Calculated properties

| compound | space group | case | method | result | experimental value |
|---|---|---|---|---|---|
| K2PtF6 | P-3m1 | - | DFT-PBEsol | lattice parameter a 5.782 Å; unit cell dimension c 4.602 Å; crystal density 4.827 g cm⁻³; average nearest-neighbour interatomic distance 2.146 Å | a = 5.76, c = 4.64 Å (trigonal) |
| Sc3In2N5 | R-3m | - | DFT-PBEsol | lattice parameter a 3.234 Å; unit cell dimension c 38.91 Å; crystal density 6.143 g cm⁻³; average nearest-neighbour interatomic distance 2.255 Å; minimum distance from Sc to its nearest neighbors 2.235 Å; first-shell Sc bond distance (max.) 2.267 Å | - |
| Pt2SSeTe2 | Pm | (001) biaxial strain, ε = -2% | rev-vdW-DF2 | lattice parameter a 4.881 Å; b-axis lattice constant 3.824 Å; unit cell dimension c 6.857 Å; crystal density 9.815 g cm⁻³; average nearest-neighbour interatomic distance 2.565 Å; minimum distance from S to its nearest neighbors 2.495 Å | - |
| BiSb5Te9 | Cm | (001) biaxial strain, ε = -1.2% | PBE+D3(BJ) | lattice parameter a 22.04 Å; b-axis lattice constant 4.239 Å; unit cell dimension c 11.23 Å; crystal density 6.910 g cm⁻³; average nearest-neighbour interatomic distance 3.024 Å; minimum distance from Te to its nearest neighbors 2.979 Å | - |
| ordered Mg0.375Zn0.625O | Pm | ε_[001] = +1%, uniaxial | DFT (r2SCAN) | lattice parameter a 7.717 Å; b-axis lattice constant 3.244 Å; unit cell dimension c 7.614 Å; crystal density 4.615 g cm⁻³; average nearest-neighbour interatomic distance 1.969 Å; minimum distance from O to its nearest neighbors 1.956 Å | - |
| Al4Te2SeS | P3m1 | ε_[1-100] = -2%, uniaxial | PBE+D3(BJ) | lattice parameter a 3.802 Å; unit cell dimension c 16.53 Å; crystal density 3.757 g cm⁻³; average nearest-neighbour interatomic distance 2.504 Å; minimum distance from Se to its nearest neighbors 2.469 Å; first-shell Se bond distance (max.) 2.484 Å | - |
| Zr2Sn2SSe7 | - | sheet, +2.4% uniaxial strain in its plane, at right angles to a shortest lattice vector | DFT-PBEsol | lattice parameter a 7.345 Å; b-axis lattice constant 13.62 Å; average nearest-neighbour interatomic distance 2.639 Å; thickness between the outermost atoms 3.215 Å; minimum distance from S to its nearest neighbors 2.538 Å; first-shell S bond distance (max.) 2.592 Å | - |
| TiW | Cmmm | - | DFT-PBE | lattice parameter a 3.176 Å; b-axis lattice constant 4.555 Å; unit cell dimension c 4.471 Å; crystal density 11.90 g cm⁻³; average nearest-neighbour interatomic distance 2.742 Å | - |
| Hf3Se5Te | P3m1 | - | r2SCAN+D3(BJ) | lattice parameter a 3.776 Å; unit cell dimension c 18.93 Å; crystal density 7.518 g cm⁻³; average nearest-neighbour interatomic distance 2.685 Å | - |
| Ta2O5 (tantalum(V) oxide) | Cmmm | - | DFT (LDA) | lattice parameter a 3.822 Å; b-axis lattice constant 12.95 Å; unit cell dimension c 3.848 Å; crystal density 7.706 g cm⁻³; average nearest-neighbour interatomic distance 1.927 Å; minimum distance from Ta to its nearest neighbors 1.895 Å | Ta2O5 (orthorhombic): density 8.02 g/cm³ (theoretical density) |
| TiNbSi4 | F222 | (100) biaxial strain, ε = +1% | DFT-PBEsol | lattice parameter a 4.761 Å; b-axis lattice constant 8.327 Å; unit cell dimension c 8.670 Å; crystal density 4.891 g cm⁻³; average nearest-neighbour interatomic distance 2.552 Å; minimum distance from Nb to its nearest neighbors 2.595 Å | - |
| Cu6NiO4 | P21212 | - | PBE+U | lattice parameter a 6.730 Å; b-axis lattice constant 7.241 Å; unit cell dimension c 5.485 Å | - |